First-principles data

BaZnCl4 (Pbcn), (001)-oriented surface, 10.2 Å thick film | HSE12 | computed band gap 6.63 eV
YSc3CNS2 (C2/m) | LDA (remark: doubtful: it includes the strain energy of another functional's geometry) | energy of formation -1.86 eV per atom
CaMgF4 (C2/c), (001)-oriented surface, 7.8 Å thick film | HISS | computed band gap 8.99 eV
Sr2GeO4 (Fddd), (010)-oriented surface, 7.8 Å thick film | HSE06 | surface energy 1.00 J/m²
La4YSe5 (I4/m), (001)-oriented surface, 6.0 Å thick film | r²SCAN | computed band gap 0.00 eV
LaRh6Ge3As (P-6m2), Ga replacing Ge, 1 out of 9 | r²SCAN | density of states within about 0.4 eV of the Fermi level 0.379 states/eV per atom
Sr3RhN3 (P63/m) | PBEsol | density of states within about 0.4 eV of the Fermi level 0.619 states/eV per atom
Fe4Pt2Pd3 (C2/m), (100)-oriented surface, 12.0 Å thick film | PBEsol | work function 4.65 eV
Hf2Zr2CN (Cmmm), O replacing N, 1 out of 4 | r²SCAN | substitution energy -1.75 eV
ordered In0.75Al0.25P0.625As0.375 (P1), Fe replacing Al (next to 2 As and 2 P), 1 out of 4 | r²SCAN | net spin moment of the cell 5 μB | largest spin moment on one atom 3.626 μB
Zr3NbBi, (001) film, about 11 Å thick (on the ordered crystal's own axes), with Sb for the outermost Bi | LDA | work function 4.46 eV
Ni7Al3 (C2/m), neutral Al-on-Ni antisite (site 2 of 4), 30-atom supercell, Ni-rich conditions | SevenNet-0 (machine-learned potential) | defect formation energy 1.38 eV
NbIr (P4/mmm) | r2SCAN+SOC | density of states within about 0.4 eV of the Fermi level 0.829 states/eV per atom
SrTiO3 (P21/m), (100) surface, 10.8 Å film | LDA+U (remark: doubtful: it includes the strain energy of another functional's geometry) | surface energy 1.03 J/m²
kotulskite (PdTe) (P63/mmc), (10-10) surface, 3.6 Å film | HSE06 | computed band gap 0.00 eV [observed: bulk PdTe (NiAs type, P63/mmc): band gap = 0 eV (a metal, no gap)]
ordered Sr2Mg0.5Zn0.5Sb2 (Cm) | PBEsol | energy of formation -0.87 eV per atom
KNi2Sb2P2 (Immm), (100) surface, 12.6 Å film | PBEsol | surface energy 0.86 J/m²
TaPtAl (F-43m) | r²SCAN | lattice constant a 6.035 Å | density 12.18 g/cm³ | mean distance to the nearest neighbour 2.613 Å | shortest distance between two atoms 2.613 Å
Cd4Zn3SeS6 (C2), large pair separation | HSE06 | computed widest gap near the Fermi level 2.233 eV | computed gap between filled and empty levels 2.233 eV | interaction energy of the pair (negative for attraction) -0.013 eV
Pd3B (Pnma), Ni replacing Pd (14-fold site), 1 out of 24 | PBEsol | density of states within about 0.4 eV of the Fermi level 0.416 states/eV per atom
Cu2InAlSe4 (I-42m), (100) surface, 8.5 Å film | vdW-DF2 | ionization potential 5.12 eV
SrReO3 (C2/m) | MACE-MPA-0 (machine-learned potential) | shear modulus (Hill average) 38.24 GPa | Young's modulus (Hill average) 98.35 GPa | Poisson's ratio (Hill average) 0.286 | longitudinal speed of sound in a polycrystal 4.368 km/s | transverse speed of sound in a polycrystal 2.392 km/s | elastic Debye temperature 315.2 K
ScSnSbTe4 (Cm) | GW (G0W0 from r2SCAN) | computed band gap 0.64 eV
La2TiRh4Si3 (C222), Pb replacing Si (4-fold site), 1 out of 9 | r²SCAN | density of states within about 0.4 eV of the Fermi level 0.646 states/eV per atom
SrSO3 (P2_1/m), (010)-oriented surface, 5.3 Å thick film | HSE06@PBE | computed smallest direct gap 5.973 eV
zinc blende BN, Ga replacing B, 1 out of 27 | SCAN+rVV10 | computed widest gap near the Fermi level 4.755 eV | computed gap between filled and empty levels 4.755 eV [observed: undoped BN (zincblende, F-43m): band gap = 6.2 eV (298 K)]
W2CoPt (I4/mmm), (100) surface, 5.6 Å film | PBEsol (remark: doubtful) | density of states within about 0.2 eV of the Fermi level 1.120 states/eV per atom
TiIrPt (P6_3/mmc), (11-20)-oriented surface, 8.7 Å thick film | r²SCAN | work function 4.95 eV
BaIrNiSi2 (I-4m2), (100) surface, 4.0 Å film | r2SCAN+rVV10 | surface energy 1.45 J/m²
Ba2RhNi (R3m), (11-20)-oriented surface, 8.5 Å thick film | PBEsol | net moment 0.03 μB per atom
Ni3In (P63/mmc), Mo substituting for Ni, 1 in 18 | MACE-MPA-0 (machine-learned potential) | substitution energy 0.73 eV
Y2Rh2Zn (C2/c), (010)-oriented surface, 10.6 Å thick film | HSE06 (remark: doubtful: it includes the strain energy of another functional's geometry) | surface energy 1.41 J/m²